Within DFT (PBEsol), an atomically thin sheet of ordered Al₀.₇₅Ga₀.₂₅Te is found to have a mixing enthalpy ΔH_mix with respect to AlTe and GaTe in the same 2D structure of -5.947 meV atom⁻¹.

The (10-11) surface of PtNi2 (P-3m1) (4.3 Å film) was studied in DFT (PBE), where its density of electronic states g(E) within roughly 0.2 eV on either side of the Fermi level equals 1.717 states/eV per atom, its near-EF spin polarization equals -65.53 % and its max. atomic spin moment ms equals 0.857 Bohr magnetons.

V₃MnLi₂O₈ (R3) was studied in DFT (PBEsol), where its computed largest eigenvalue gap in the neighborhood of the Fermi level equals 0.239 eV and its computed ε(lowest unoccupied) − ε(highest occupied) equals 0.239 eV.

Cl_I (4-fold site) in SrLi₄Se₂I₂ (P4/mmm) (1 of 8 replaced) was studied in DFT (PBEsol), where its computed largest eigenvalue gap in the neighborhood of the Fermi level equals 2.259 eV and its computed ε(lowest unoccupied) − ε(highest occupied) equals 2.259 eV.

The (100) surface plane of CoCuYP₂ (I4̄m2) (3.9 Å thick film) was studied in DFT (PBEsol) (remark: doubtful), where its density of electronic states g(E) within roughly 0.2 eV on either side of the Fermi level equals 0.393 states/eV per atom.

AlGaO₃ (R3̄) was studied in MS2 (remark: doubtful: it includes the strain energy of another functional's geometry), where its formation energy from the elements equals -2.48 eV per atom.

Within PET-OMAD-S (machine-learned potential), In3Ga2P5 (I-4m2) is found to have a minimum optical phonon frequency ω_min at the Γ point (imaginary modes negative) of 53.56 cm^-1.

Within DFT (PBE), the (001) surface plane of Mn (P4₁32) (7.4 Å thick film) (remark: doubtful) is found to have a work function Φ of 4.50 eV. Measurements on Mn (I-43m) find a work function of 3.8 eV (photoelectric).